When the first intermediate in the aqueous cleavage of the Ti-O bond of Ti(OH)3-OSi(OH)3 (a cluster model of a silicate of Ti) by H2O2 (keeping its O-O bond) (3 further explicit waters, etchant at 1 mol/L, a path on which the metal first binds the new group; at this point: with the bond whole and a new group other than water on the metal) is calculated with B3LYP-D4/C-PCM, the r(Ti–O_leaving) is 1.811 Å.